When Hhfac* → hfac* + H* on the Rh(100) surface (Hhfac: hexafluoroacetylacetone (enol), hfac: hexafluoroacetylacetonate) is calculated with optB88-vdW//rev-vdW-DF2 (remark: the same calculation in rev-vdW-DF2 missed its lab check), the activation barrier from the adsorbed reactant is 0.93 eV and the energy of the transition state relative to the gas-phase reactant is -1.54 eV.